DFT results

Calculations on silver at the silicon position in 4H-SiC (P63mc) (4H phase, 1×10²⁰ defects/cm³ on Si h sites, -1 charge state, spin moment 2 μB each, excluding scattering by free carriers, isotropic average) with PBEsol (partly with r²SCAN force constants) + T-matrix and Boltzmann transport (remark: the same calculation in r2SCAN missed its lab check on dopants that give free carriers; leaves out scattering by the defect's spin or reorientation; may not be converged in the phonon mesh; rough, as its electronic state depends on the k-points; the force constants are rough; sensitive to a small gap between the defect's levels) yield a lattice thermal conductivity at 300 K with defect scattering from the mass difference only of 169 W/m·K.